Computed values

- bixbyite yttria, F–N defect pair (F_O–N_O), C1 geometry, q = 0: HSE06 at r2SCAN's lattice mean N–Y distance (defect N to 4 Y neighbours) 2.241 Å, mean F–Y distance (defect F to 2 Y neighbours) 2.341 Å
- low-density amorphous InGaZnO4 (5.53 g/cm³), O atom (bonded to 3 In and 1 Zn; 2.51 Å from the defect) at interstitial H (charge -1; as H on metal; nearest metals In at 1.8 Å, In at 2.0 Å, In at 3.3 Å, Zn at 3.4 Å and Ga at 3.4 Å): LAK on r2SCAN geometries (remark: such values missed their lab check; a learned potential made the glass; usually not the lowest form at this charge) ¹⁷O QCC (C_Q) 3.22 MHz
- gas-phase ion-pair formation e⁻ + HfCp2Br2 → HfCp2Br⁺ + Br⁻ + e⁻: PBE0-D3(BJ)//ωB97X-D3(BJ) (remark: not checked against measurements) thermochemical threshold at 0 K 6.58 eV
- SiBr2N(CH3)2(a) → N(CH3)2(a) + SiBr2(a) at the Si-terminated TaSi2(10-12) surface: RPBE//rev-vdW-DF2 (remark: not checked against measurements) reaction energy with each species adsorbed separately 0.27 eV
- gas-phase dissociative attachment (e + MoF(OH) → OH + MoF⁻): CCSD(T)//ωB97X-D3(BJ) (remark: not checked against measurements; a ground state's spin is unsure) thermochemical threshold at 0 K 3.29 eV
- monoclinic (P21/c) ZrO2 with Sc on 3.12% of the cation sites and Ta on 3.12% of the cation sites, stress-free, one quasi-random Zr30ScTaO64 cell: r2SCAN+rVV10 (remark: not checked against measurements) Hill average of the bulk modulus, KH 170 GPa, Hill-averaged shear modulus 93 GPa
- substitutional B at a Si dangling-bond site back-bonded to three N atoms near the SiO2/Si3N4 interface, a-Si3N4 side of interface 1, d = 6.8 Å: HSE06 hybrid DFT (remark: one site in one model; a metastable level; this method missed its lab check) defect level (0/-1) above EV of a-Si3N4 3.44 eV, defect level (-1/-2) above EV of a-Si3N4 2.61 eV
- gaseous V(NMe2)4, name: tetrakis(dimethylamido)vanadium: ωB97M-V//ωB97X-D3(BJ) V 3d character of the added electron's orbital in the geometry-optimised anion 65 %, N 2p character of the added electron's orbital in the geometry-optimised anion 26 %, H 1s character of the added electron's orbital in the geometry-optimised anion 5 %, root-mean-square orbital radius r_rms of the excess electron (relaxed anion) 1.7 Å
- amorphous 5:1:3 indium-gallium-zinc oxide, O atom (bonded to 3 In and 1 Zn; to 2 In and 2 Zn without the defect; 3.86 Å from the defect) at interstitial H (charge -1; as a hydroxyl; nearest metals Zn at 2.7 Å, In at 2.8 Å, In at 2.8 Å, In at 2.8 Å and Zn at 2.9 Å): r2SCAN meta-GGA (remark: such values missed their lab check; a learned potential made the glass; it may ionize in a larger cell; metals trap two of the electrons, and in HSE06 such forms are almost never as stable as charge +1; includes a lasting rearrangement of the glass) ¹⁷O QCC (C_Q) 2.62 MHz, quadrupolar asymmetry parameter ηQ 0.43
- Pca2_1 HfO2 (011) slab in vacuum (8 cation layers), polar axis [001], (1×2) surface cell of 74 Å² with 3 × (OH⁻ adsorbed on the P+ surface, H⁺ on the P− surface): one-shot HSE06 on r2SCAN+rVV10 orbitals and geometries (remark: not checked against measurements; it may have no barrier to the lower form; sensitive to the arrangement of H; only metastable; the k-mesh can miss a band edge) electron affinity from the bulk CBM at the positive polar surface 2.65 eV, EA (bulk band edge, negative polar face) 0.42 eV
- Pd at the coincidence heterointerface formed by Ta-terminated trigonal Ta2N(0001) and Cu(111), 0.72 nm² of interface per solute atom, surface cell ratio 13:9, relative rotation 13.9°, residual Ta2N strain -1.2% / -1.2%: RPBE (remark: the same calculation in r2SCAN missed its lab check; an idealized interface, with no sites tried inside the Ta2N; the conductor would break within itself first) Rice-Wang change in work of separation per solute atom, solute on the Ta2N fracture surface (negative if embrittling) -0.53 eV
- (001)-oriented tetragonal SrTiO3 with a clean TiO2-terminated surface, etch step *OH + *OH → *O + H2O(g) (H2O forming from OH and a neighbouring OH; once the site has reacted with 2 HBr), cell area 1.21 nm²: transition-state theory on RPBE//r2SCAN+rVV10 (remark: not checked against measurements; the initial surface may have a lower form; the products lie above the transition state) decimal logarithm of the rate constant for surmounting the barrier (s⁻¹) at T = 25 °C 0.5, decimal logarithm of the rate constant for surmounting the barrier (s⁻¹) at T = 250 °C 5.8, decimal logarithm of the rate constant for surmounting the barrier (s⁻¹) at T = 600 °C 8.6
- a free-standing (-111) film of 6 cation layers cut from monoclinic (P21/c) Hf0.5Zr0.5O2, Hf and Zr in alternate planes, bare, doped with 2 Gd for Hf and 1 O vacancy per 44 Å² cell, dopants in the second cation layer: r2SCAN on r2SCAN+rVV10 geometries (remark: not checked against measurements; includes a move of the O vacancy to the surface) dopant solution energy (bixbyite Gd2O3 consumed, monoclinic HfO2 formed) 0.253 eV per Gd, change in the vacuum level difference across the slab relative to the undoped slab (surface closer to the dopants minus surface farther away) -0.34 eV
- an O vacancy with added F near the interface of amorphous Al2O3 on amorphous InGaZn4O7, 0.2 Å into the amorphous Al2O3 from interface 1: r2SCAN meta-GGA (remark: one site in one model; a nearby site is lower; a lower state of another sort isn't counted; a lower structure may be missing; not checked against measurements) energy change on passivation, atoms exchanged with F2 molecules, Fermi level at midgap of amorphous InGaZn4O7 (negative if exothermic) -4.10 eV, reaction energy for passivating the defect with HF and liberating 1/2 H2, Fermi level at the middle of the amorphous InGaZn4O7 band gap (exothermic negative) -1.28 eV
- a-SiO2 with 4.1 OH/nm², reaction O-H* + O-GaMe2* → (O)2GaMe* + CH4 (later ligand exchange; following O-H* + GaMe3 → O-GaMe2* + CH4; the grafted Ga is bonded to one O and one OH of the surface), surface supercell of 1.45 nm²: ωB97M-V//r2SCAN+rVV10 (remark: not checked against measurements; one patch of a glass that a learned potential made) reaction energy to the separated products -0.05 eV, best-site reaction energy, products separated -0.17 eV, reaction energy to the adsorbed products, before desorption -0.20 eV, energy of desorption of the gaseous product 0.14 eV
- gas-phase reaction Mg(OiPr)2 + H2O → Mg(OH)(OiPr) + iPrOH: PBE0-D3(BJ) (remark: not checked against measurements; the saddle lies below the separated products; the reactants first form a complex; the barrier from the reactants' complex may be much higher) apparent enthalpy barrier of the single step at 298 K, relative to infinitely separated reactants -88.9 kJ mol⁻¹, ΔS_act at 298 K, 1 bar (one step, reactants at infinite separation) -152 J/(mol K)
- an adlayer of cymene on Ru(10-11), 1.59 nm² cell, cymene: p-cymene: r2SCAN+rVV10//rev-vdW-DF2 (remark: not checked against measurements; a forced packing, past saturation) average adsorption energy per adsorbate at a coverage of 2.5 nm⁻² (negative if bound) -2.20 eV
- 2H-tungsten diselenide (P6_3/mmc, no. 194), Pt at the W position: G0W0 from r2SCAN + r2SCAN+rVV10 relaxation energies (remark: spin-orbit coupling matters here, and is left out; less sure for a partly filled d or f shell; not converged with the cell's size; not checked against measurements) E(-1/0) - E_VBM 0.73 eV
- N2H4 adsorbed on the Mo(110) surface: r2SCAN+rVV10//rev-vdW-DF2 (remark: the same calculation in rev-vdW-DF2 missed its lab check) adsorbate binding energy (negative = attractive) -1.88 eV, ΔEf [NH3(g)/H2(g) reference] 0.17 eV
- CuAu3 (Pm-3m, no. 221), geometry optimized at the r²SCAN level: HSE06 hybrid DFT areal ballistic conductance for transport normal to the (001) plane 0.670 ×10¹⁵ S/m², areal ballistic conductance for transport normal to the (110) plane 0.712 ×10¹⁵ S/m², areal ballistic conductance for transport normal to the (111) plane 0.699 ×10¹⁵ S/m²
- Pd6 cluster adsorbed on monolayer MoS2, energetically best mounded or standing shape: r2SCAN+rVV10 closest Pd···Pd contact within the cluster 2.57 Å, shortest interatomic distance to S in the surface 2.24 Å, Bader net charge on the supported cluster (positive = electron-deficient) 0.56 e, Σm_Hirshfeld over the cluster atoms (spin only) 0.0 μ_B, cluster adhesion energy referenced to the unrelaxed gas-phase cluster in its supported shape (positive means bound) 6.85 eV
- reaction NH3* + F* → NH2* + HF* on the Ir(111) surface: harmonic transition-state theory on optB88-vdW//rev-vdW-DF2 (remark: the same calculation in rev-vdW-DF2 missed its lab check on barriers; a lower minimum lies just before the saddle) log10 of the forward rate constant in s⁻¹ at 200 °C, per site at unit coverages 5.0, log10 of the forward rate constant in s⁻¹ at 300 °C, per site at unit coverages 6.4, log10 of the forward rate constant in s⁻¹ at 400 °C, per site at unit coverages 7.5
- interstitial oxygen in amorphous indium gallium zinc oxide (In:Ga:Zn = 4:1:1), site relaxing to a peroxide at q = 0, first O: d(O–In) = 2.16, 2.18 Å, second O: d(O–Zn) = 2.07 Å, d(O–In) = 2.32, 2.40 Å: HSE06 (relaxed in HSE06) (remark: a learned potential made the glass; not checked against measurements, and a related check on crystals missed; one site in one model) effective U parameter (correlation energy) -0.85 eV
- interstitial H in amorphous In-Ga-Zn oxide (In:Ga:Zn = 1:4:1), 32 sampled sites that can trap electrons, Fermi level at the conduction band minimum: r2SCAN meta-GGA (remark: a learned potential made the glass) percentage of sites whose stable charge state is +1 100 %
- WSi2 (I4/mmm), Si vacancy: PBEsol + defect scattering theory (remark: not checked against measurements; only the initial slope, as a whole at.% may add far less; may not be converged with the cell's size) direction-averaged residual resistivity per atomic percent in the dilute limit 116 μΩ cm per at.%
- intermediate in the aqueous cleavage of the Si-Ge bond of SiH2(OH)-Ge(GeH3)3 (a cluster model of SiGe) by water, 3 further explicit waters, in pure water, direct path with no adduct; at this point: with the bond broken and a new group on the center: ωB97M-V/SMD//B3LYP-D4 IAO net charge q(Si) of the central atom 1.38 e, q_IAO(leaving Ge) -0.41 e
- tantalum nitride (TaN) (P-6m2, no. 187), Al randomly substituted for Ta, 6% of Ta sites, equivalent to 2.9 per 100 total lattice sites, no thermal vibrations, isotropic average: r2SCAN + Kubo-Greenwood on PBEsol geometries (remark: not checked against measurements; over 15% unsure, as the sampled cells differ; unreliable and perhaps mostly an artifact, as the method gives even the perfect crystal a sizable resistivity; the host has few or slow carriers, so it may be off severalfold) ρ_res 442 uOhm cm, ρ_res/c (c = defect concentration) 150 μΩ cm per % of sites
- Si substituting for Co at the Σ5 (310)[001] symmetric tilt grain boundary in fluorite CoSi2, 1.12 solute atoms per nm²: r2SCAN meta-GGA (remark: a lower structure may exist) closest Si-Co approach 2.35 Å, min. Si-Si interatomic distance, d_min 2.39 Å, Bader charge of the Si solute 0.24 e, dilation normal to the GB plane relative to the clean GB 0.02 Å
- gaseous VO(NH2)⁻, quartet, anion of: amidooxovanadium: PBE0-D3(BJ)//ωB97X-D3(BJ) (remark: the doublet is spin-contaminated, so the true gap may differ much) doublet-state electronic energy with respect to the quartet state 0.45 eV
- the reaction Co(iPr-amd)2* + H* → Co(iPr-amd)* + HiPr-amd* on Co(0001), HiPr-amd: N,N'-diisopropylacetamidine, iPr-amd: N,N'-diisopropylacetamidinate: optB88-vdW//rev-vdW-DF2 (remark: this method puts whole depositions too far uphill) reaction energy with each species adsorbed separately -0.04 eV
- TaN/Al0.75Y0.25N/TaN stack in short circuit ((0001)-oriented wurtzite film, N-terminated (111) electrodes), 8-cation-plane alloy film, zigzag-chain minority-cation order, TaN (rock salt) strained to match, abrupt contacts, single-domain state, planes indexed from the contact P points away from: r2SCAN+rVV10 (remark: not checked against measurements; the electrode is strained by up to 7.8%; an electrode reconstructed) out-of-plane polar shift between the cation and anion sublattices at cation layer 7 0.57 Å, out-of-plane polar shift between the cation and anion sublattices at cation layer 8 0.59 Å
- amorphous Ta2O5 with 4.7 OH per nm², bis(ethylcyclopentadienyl)ruthenium adsorbed on a full inhibitor layer of aniline (bound by aniline + OH* → C6H6N* + H2O; 3.9 per nm²), less one molecule per cell,, 1.27 nm² cell: transition-state theory on HSE06-D3(BJ)//r2SCAN+rVV10 (remark: not checked against measurements; crowded by its periodic images; one patch of a glass that a learned potential made; the slab has a lower form; with estimated vibrations) Arrhenius E_des for intact molecular desorption at 250 °C 0.69 eV, log10 of the rate coefficient for molecular desorption in s⁻¹ at 150 °C 10.0, log10 of the rate coefficient for molecular desorption in s⁻¹ at 250 °C 11.6, log10 of the rate coefficient for molecular desorption in s⁻¹ at 350 °C 12.6